formula; symmetry; system; method; result
AgHgSI; P2₁2₁2₁; H interstitial (Hᵢ); r2SCAN+rVV10, against HSE06's band edges; "donor ionisation energy (E_C − E_D) 1.25 eV; energy of the defect's acceptor level (E_VBM = 0) 1.50 eV; deepest defect energy level (above the VBM or below the CBM, whichever is closer) 1.22 eV"
orthorhombic yttrium orthoaluminate; -; Cu interstitial (Cuᵢ); r2SCAN, against HSE06's band edges; "donor ionisation energy (E_C − E_D) 1.59 eV; energy of the defect's acceptor level (E_VBM = 0) 6.11 eV; deepest defect energy level (above the VBM or below the CBM, whichever is closer) 1.97 eV"
BeSi₃O₇; Aem2; H interstitial (Hᵢ); r2SCAN, against HSE06's band edges; "donor ionisation energy (E_C − E_D) 2.79 eV; energy of the defect's acceptor level (E_VBM = 0) 4.80 eV; deepest defect energy level (above the VBM or below the CBM, whichever is closer) 2.79 eV; formation energy of interstitial H⁺ with the Fermi level at the valence band maximum (H₂ gas reference) -2.13 eV"
ordered ZnSe₀.₇₅S₀.₂₅; P4̄3m; H interstitial (Hᵢ); r2SCAN, against HSE06's band edges; "donor ionisation energy (E_C − E_D) 0.78 eV; deepest defect energy level (above the VBM or below the CBM, whichever is closer) 0.78 eV; energy of the defect's acceptor level (E_VBM = 0) 1.80 eV; H⁺ interstitial formation energy at the valence band edge 0.54 eV"
AgAlSn₂S₄; P2₁/c; substitutional In on the Sn site (In_Sn); r2SCAN+rVV10, against HSE06's band edges; "donor ionisation energy (E_C − E_D) 1.63 eV; energy of the defect's acceptor level (E_VBM = 0) 0.97 eV; deepest defect energy level (above the VBM or below the CBM, whichever is closer) 0.97 eV"
LiLa₃SiS₇; P6₃; substitutional P on the S site (P_S); r2SCAN, against HSE06's band edges; "donor ionisation energy (E_C − E_D) 1.99 eV; energy of the defect's acceptor level (E_VBM = 0) 0.96 eV; deepest defect energy level (above the VBM or below the CBM, whichever is closer) 0.96 eV"
TiPdGe; F4̄3m; H interstitial (Hᵢ); r2SCAN, against HSE06's band edges; "donor ionisation energy (E_C − E_D) 0.24 eV; energy of the defect's acceptor level (E_VBM = 0) 0.74 eV; deepest defect energy level (above the VBM or below the CBM, whichever is closer) 0.24 eV"
Ag₂BeSiTe₄; I4̄; H interstitial (Hᵢ); r2SCAN, against HSE06's band edges; "donor ionisation energy (E_C − E_D) 1.06 eV; energy of the defect's acceptor level (E_VBM = 0) 0.64 eV; deepest defect energy level (above the VBM or below the CBM, whichever is closer) 0.64 eV; formation energy of interstitial H⁺ with the Fermi level at the valence band maximum (H₂ gas reference) 1.19 eV"
scandium disilicate (Sc₂Si₂O₇); P4₃2₁2; F interstitial (Fᵢ); r2SCAN, against HSE06's band edges; "donor ionisation energy (E_C − E_D) 4.90 eV; energy of the defect's acceptor level (E_VBM = 0) 2.02 eV; deepest defect energy level (above the VBM or below the CBM, whichever is closer) 2.02 eV"
wurtz-kesterite copper zinc silicon selenide; -; H interstitial (Hᵢ); r2SCAN, against HSE06's band edges; "donor ionisation energy (E_C − E_D) 1.14 eV; deepest defect energy level (above the VBM or below the CBM, whichever is closer) 0.87 eV; energy of the defect's acceptor level (E_VBM = 0) 0.87 eV; H⁺ interstitial formation energy at the valence band edge 1.00 eV"
aluminum fluoride (AlF₃); P4/nmm; Cl interstitial (Clᵢ); r2SCAN, against HSE06's band edges; "donor ionisation energy (E_C − E_D) 6.37 eV; deepest defect energy level (above the VBM or below the CBM, whichever is closer) 4.96 eV; energy of the defect's acceptor level (E_VBM = 0) 4.96 eV"
Sr₄Ti₄Ge₅O₂₂; P2₁/c; substitutional vanadium on the Ge site; r2SCAN, against HSE06's band edges; "donor ionisation energy (E_C − E_D) 0.92 eV; deepest-level depth for V 0.92 eV"
CdBeTe₂; I4̄2d; H interstitial (Hᵢ); r2SCAN, against HSE06's band edges; "donor ionisation energy (E_C − E_D) 1.67 eV; energy of the defect's acceptor level (E_VBM = 0) 0.99 eV; deepest defect energy level (above the VBM or below the CBM, whichever is closer) 0.99 eV; H⁺ interstitial formation energy at the valence band edge 1.13 eV"
Sc₃BO₆; Pnma; H interstitial (Hᵢ); r2SCAN, against HSE06's band edges; "donor ionisation energy (E_C − E_D) 1.55 eV; energy of the defect's acceptor level (E_VBM = 0) 4.55 eV; deepest defect energy level (above the VBM or below the CBM, whichever is closer) 1.55 eV; formation energy of interstitial H⁺ with the Fermi level at the valence band maximum (H₂ gas reference) -2.61 eV"
W₃SeS₅; Cc; H interstitial (Hᵢ); r2SCAN+rVV10, against HSE06's band edges; "donor ionisation energy (E_C − E_D) 0.41 eV; energy of the defect's acceptor level (E_VBM = 0) 1.14 eV; deepest defect energy level (above the VBM or below the CBM, whichever is closer) 0.41 eV; H⁺ interstitial formation energy at the valence band edge 1.39 eV"
Li₂TaNbO₄; Pmma; H interstitial (Hᵢ); r2SCAN+rVV10, against HSE06's band edges; "donor ionisation energy (E_C − E_D) 1.02 eV; energy of the defect's acceptor level (E_VBM = 0) 1.90 eV; deepest defect energy level (above the VBM or below the CBM, whichever is closer) 1.02 eV"
Li₄Zn₃S₅; P4̄m2; substitutional P on the S site (P_S); r2SCAN, against HSE06's band edges; "donor ionisation energy (E_C − E_D) 3.05 eV; energy of the defect's acceptor level (E_VBM = 0) 1.09 eV; deepest defect energy level (above the VBM or below the CBM, whichever is closer) 1.09 eV; classical capture barrier 4.72 eV"
Ti₂TaO₂N₃; Cmcm; substitutional Al on the Ti site (Al_Ti); r2SCAN, against HSE06's band edges; "donor ionisation energy (E_C − E_D) 1.51 eV; Al acceptor transition level relative to the VBM 0.71 eV; deepest defect energy level (above the VBM or below the CBM, whichever is closer) 0.71 eV"
copper aluminum ditelluride (CuAlTe₂); Pmc2₁; H interstitial (Hᵢ); r2SCAN, against HSE06's band edges; "donor ionisation energy (E_C − E_D) 1.30 eV; energy of the defect's acceptor level (E_VBM = 0) 0.40 eV; deepest defect energy level (above the VBM or below the CBM, whichever is closer) 0.40 eV; H⁺ interstitial formation energy at the valence band edge 1.46 eV"
orthoenstatite magnesium metasilicate; -; Cl interstitial (Clᵢ); r2SCAN, against HSE06's band edges; "donor ionisation energy (E_C − E_D) 4.22 eV; deepest defect energy level (above the VBM or below the CBM, whichever is closer) 2.55 eV; energy of the defect's acceptor level (E_VBM = 0) 2.55 eV"
ordered Hg₀.₅Zn₀.₅Br₂; I4̄; substitutional Se on the Br site (Se_Br); r2SCAN+rVV10, against HSE06's band edges; "donor ionisation energy (E_C − E_D) 2.06 eV; energy of the defect's acceptor level (E_VBM = 0) 1.80 eV; deepest defect energy level (above the VBM or below the CBM, whichever is closer) 1.39 eV; photon energy at the acceptor emission maximum 1.41 eV; classical capture barrier 1.26 eV"
CuZn₂AlS₄; I4̄2m; substitutional Ni on the Cu site (Ni_Cu); r2SCAN, against HSE06's band edges; "donor ionisation energy (E_C − E_D) 2.18 eV; energy of the defect's acceptor level (E_VBM = 0) 2.52 eV; deepest defect energy level (above the VBM or below the CBM, whichever is closer) 0.91 eV; photon energy at the acceptor emission maximum 1.92 eV; classical capture barrier 3.59 eV"
Li5CuS3; C2/c; Ni on Cu's site; r2SCAN, against HSE06's band edges; "donor ionisation energy (E_C − E_D) 2.37 eV; energy of the defect's acceptor level (E_VBM = 0) 2.51 eV; deepest defect energy level (above the VBM or below the CBM, whichever is closer) 1.09 eV; photon energy at the acceptor emission maximum 1.96 eV; classical capture barrier 2.35 eV"
LiZn₂AlS₄; Pmn2₁; substitutional P on the S site (P_S); r2SCAN, against HSE06's band edges; "donor ionisation energy (E_C − E_D) 3.65 eV; dopant acceptor ionization energy E_A − E_V 1.78 eV; deepest defect energy level (above the VBM or below the CBM, whichever is closer) 1.78 eV"